First-principles data

| compound | symmetry | experiment | functional | result |
|---|---|---|---|---|
| Mg3Ta2O8 | C2/c | - | r²SCAN | strongest Raman line 838 cm-1; strongest Raman line percent of area 21; strongest Raman line efficiency 69 ×10⁻⁹ per cm per sr; total Raman efficiency 330 ×10⁻⁹ per cm per sr; mean electronic permittivity 3.46 |
| Mg2AlVO6 | R3 | - | r²SCAN | strongest Raman line 803 cm-1; strongest Raman line percent of area 20; strongest Raman line efficiency 920 ×10⁻⁹ per cm per sr; total Raman efficiency 4600 ×10⁻⁹ per cm per sr; mean electronic permittivity 4.89 |
| ZnAl$_{2}$O$_{4}$ spinel | - | - | r²SCAN | strongest Raman line 660 cm-1; strongest Raman line percent of area 67; strongest Raman line efficiency 12 ×10⁻⁹ per cm per sr; total Raman efficiency 18 ×10⁻⁹ per cm per sr; mean electronic permittivity 3.22 |
| orthorhombic BaYAgSe$_{3}$ | Cmcm, no. 63 | - | r2SCAN+rVV10 and r2SCAN | strongest Raman line 180 cm-1; strongest Raman line percent of area 26; strongest Raman line efficiency 220 ×10⁻⁹ per cm per sr; total Raman efficiency 840 ×10⁻⁹ per cm per sr; mean electronic permittivity 6.58 |
| hexagonal W$_{2}$Se$_{3}$S | P$\bar{6}$m2, no. 187 | - | r2SCAN+rVV10 and r2SCAN | strongest Raman line 255 cm-1; strongest Raman line percent of area 53; strongest Raman line efficiency 2400 ×10⁻⁹ per cm per sr; total Raman efficiency 4500 ×10⁻⁹ per cm per sr; mean electronic permittivity 11.54 |
| orthorhombic PbZrO$_{3}$ | Pbam, no. 55 | electronic permittivity = 4.8 | r²SCAN | strongest Raman line 61 cm-1; strongest Raman line percent of area 23; strongest Raman line efficiency 330 ×10⁻⁹ per cm per sr; total Raman efficiency 1400 ×10⁻⁹ per cm per sr; mean electronic permittivity 5.65 |
| monoclinic SrCl$_{2}$·2H$_{2}$O | C2/c, no. 15 | - | r2SCAN+rVV10 and r2SCAN | strongest Raman line 3556 cm-1; strongest Raman line percent of area 25; strongest Raman line efficiency 74 ×10⁻⁹ per cm per sr; total Raman efficiency 290 ×10⁻⁹ per cm per sr; mean electronic permittivity 2.72 |
| rhombohedral ReBr$_{3}$ | R$\bar{3}$m, no. 166 | - | r2SCAN+rVV10 and r2SCAN | strongest Raman line 119 cm-1; strongest Raman line percent of area 21; strongest Raman line efficiency 960 ×10⁻⁹ per cm per sr; total Raman efficiency 4600 ×10⁻⁹ per cm per sr; mean electronic permittivity 4.97 |
| monoclinic Bi$_{2}$MgO$_{4}$ | C2/m, no. 12 | - | r²SCAN | strongest Raman line 138 cm-1; strongest Raman line percent of area 23; strongest Raman line efficiency 520 ×10⁻⁹ per cm per sr; total Raman efficiency 2300 ×10⁻⁹ per cm per sr; mean electronic permittivity 4.85 |
| monoclinic Ba$_{2}$BiTaO$_{6}$ | - | - | r²SCAN | strongest Raman line 183 cm-1; strongest Raman line percent of area 29; strongest Raman line efficiency 100 ×10⁻⁹ per cm per sr; total Raman efficiency 350 ×10⁻⁹ per cm per sr; mean electronic permittivity 5.14 |
| orthorhombic AgInTeS | I2$_{1}$2$_{1}$2$_{1}$, no. 24 | - | r2SCAN+rVV10 and r2SCAN | strongest Raman line 161 cm-1; strongest Raman line percent of area 40; strongest Raman line efficiency 9100 ×10⁻⁹ per cm per sr; total Raman efficiency 23000 ×10⁻⁹ per cm per sr; mean electronic permittivity 8.16 |
| YInSeS | P-6m2 | - | r2SCAN+rVV10 and r2SCAN | strongest Raman line 200 cm-1; strongest Raman line percent of area 80; strongest Raman line efficiency 2100 ×10⁻⁹ per cm per sr; total Raman efficiency 2600 ×10⁻⁹ per cm per sr; mean electronic permittivity 8.17 |
| tetragonal Ag$_{2}$BeGeO$_{4}$ | I$\bar{4}$, no. 82 | - | r²SCAN | strongest Raman line 809 cm-1; strongest Raman line percent of area 59; strongest Raman line efficiency 310 ×10⁻⁹ per cm per sr; total Raman efficiency 520 ×10⁻⁹ per cm per sr; mean electronic permittivity 4.34 |
| alpha-Zr | P6$_{3}$/mmc, no. 194 | - | r²SCAN | strongest Raman line 90 cm-1 |
| BaCu2GeSeS3 | P1 | - | r²SCAN | strongest Raman line 256 cm-1; strongest Raman line percent of area 30; strongest Raman line efficiency 2400 ×10⁻⁹ per cm per sr; total Raman efficiency 8100 ×10⁻⁹ per cm per sr; mean electronic permittivity 6.17 |
| Zn2SiO4-III | Pnma | - | r²SCAN | strongest Raman line 862 cm-1; strongest Raman line percent of area 31; strongest Raman line efficiency 33 ×10⁻⁹ per cm per sr; total Raman efficiency 110 ×10⁻⁹ per cm per sr; mean electronic permittivity 3.00 |
| tetragonal GeS$_{2}$ | I$\bar{4}$2d, no. 122 | - | r²SCAN | strongest Raman line 299 cm-1; strongest Raman line percent of area 65; strongest Raman line efficiency 2100 ×10⁻⁹ per cm per sr; total Raman efficiency 3200 ×10⁻⁹ per cm per sr; mean electronic permittivity 5.32 |
| orthorhombic Ga$_{2}$Te$_{5}$ | Cmc2$_{1}$, no. 36 | - | r2SCAN+rVV10 and r2SCAN | strongest Raman line 116 cm-1; strongest Raman line percent of area 26; strongest Raman line efficiency 43000 ×10⁻⁹ per cm per sr; total Raman efficiency 170000 ×10⁻⁹ per cm per sr; mean electronic permittivity 12.99 |
| orthorhombic Sr$_{2}$GaAlS$_{5}$ | Cmc2$_{1}$, no. 36 | - | r²SCAN | strongest Raman line 326 cm-1; strongest Raman line percent of area 23; strongest Raman line efficiency 290 ×10⁻⁹ per cm per sr; total Raman efficiency 1300 ×10⁻⁹ per cm per sr; mean electronic permittivity 5.15 |
| monoclinic La$_{3}$BiO$_{3}$ | C2/m, no. 12 | - | r²SCAN | strongest Raman line 258 cm-1; strongest Raman line percent of area 32; strongest Raman line efficiency 10000 ×10⁻⁹ per cm per sr; total Raman efficiency 32000 ×10⁻⁹ per cm per sr; mean electronic permittivity 8.93 |
| α-AgGaO2 | R-3m | - | r²SCAN | strongest Raman line 670 cm-1; strongest Raman line percent of area 96; strongest Raman line efficiency 200 ×10⁻⁹ per cm per sr; total Raman efficiency 210 ×10⁻⁹ per cm per sr; mean electronic permittivity 5.57 |
| monoclinic SnGeOF$_{2}$ | C2/m, no. 12 | - | r2SCAN+rVV10 and r2SCAN | strongest Raman line 227 cm-1; strongest Raman line percent of area 42; strongest Raman line efficiency 540 ×10⁻⁹ per cm per sr; total Raman efficiency 1300 ×10⁻⁹ per cm per sr; mean electronic permittivity 3.99 |
| scheelite-type SrMoO$_{4}$ | - | - | r²SCAN | strongest Raman line 902 cm-1; strongest Raman line percent of area 36; strongest Raman line efficiency 310 ×10⁻⁹ per cm per sr; total Raman efficiency 860 ×10⁻⁹ per cm per sr; mean electronic permittivity 3.46 |
| monoclinic ZrAsO$_{4}$ | Cm, no. 8 | - | r²SCAN | strongest Raman line 222 cm-1; strongest Raman line percent of area 11; strongest Raman line efficiency 74 ×10⁻⁹ per cm per sr; total Raman efficiency 650 ×10⁻⁹ per cm per sr; mean electronic permittivity 3.69 |
| hexagonal WSe$_{2}$ | P$\bar{6}$m2, no. 187 | - | r2SCAN+rVV10 and r2SCAN | strongest Raman line 254 cm-1; strongest Raman line percent of area 67; strongest Raman line efficiency 2000 ×10⁻⁹ per cm per sr; total Raman efficiency 2900 ×10⁻⁹ per cm per sr; mean electronic permittivity 11.15 |
| orthorhombic HgZnS$_{2}$ | Pmc2$_{1}$, no. 26 | - | r²SCAN | strongest Raman line 290 cm-1; strongest Raman line percent of area 26; strongest Raman line efficiency 520 ×10⁻⁹ per cm per sr; total Raman efficiency 2000 ×10⁻⁹ per cm per sr; mean electronic permittivity 6.86 |
| HfSi2O6 | C2/c | - | r²SCAN | strongest Raman line 167 cm-1; strongest Raman line percent of area 15; strongest Raman line efficiency 24 ×10⁻⁹ per cm per sr; total Raman efficiency 150 ×10⁻⁹ per cm per sr; mean electronic permittivity 2.93 |
| orthorhombic SrCaGa$_{4}$O$_{8}$ | Imm2, no. 44 | - | r²SCAN | strongest Raman line 539 cm-1; strongest Raman line percent of area 42; strongest Raman line efficiency 88 ×10⁻⁹ per cm per sr; total Raman efficiency 210 ×10⁻⁹ per cm per sr; mean electronic permittivity 3.27 |
| Ca2BiScO6 | P21/c | - | r²SCAN | strongest Raman line 674 cm-1; strongest Raman line percent of area 60; strongest Raman line efficiency 1000 ×10⁻⁹ per cm per sr; total Raman efficiency 1700 ×10⁻⁹ per cm per sr; mean electronic permittivity 4.44 |
| cubic Ag$_{3}$CrO$_{4}$F | P$\bar{4}$3m, no. 215 | - | r²SCAN | strongest Raman line 855 cm-1; strongest Raman line percent of area 48; strongest Raman line efficiency 8100 ×10⁻⁹ per cm per sr; total Raman efficiency 17000 ×10⁻⁹ per cm per sr; mean electronic permittivity 5.50 |
| γ-SnF$_{2}$ | - | - | r²SCAN | strongest Raman line 372 cm-1; strongest Raman line percent of area 28; strongest Raman line efficiency 93 ×10⁻⁹ per cm per sr; total Raman efficiency 330 ×10⁻⁹ per cm per sr; mean electronic permittivity 3.23 |
| Sr2MgZrS5 | Cmc21 | - | r²SCAN | strongest Raman line 330 cm-1; strongest Raman line percent of area 18; strongest Raman line efficiency 430 ×10⁻⁹ per cm per sr; total Raman efficiency 2400 ×10⁻⁹ per cm per sr; mean electronic permittivity 5.60 |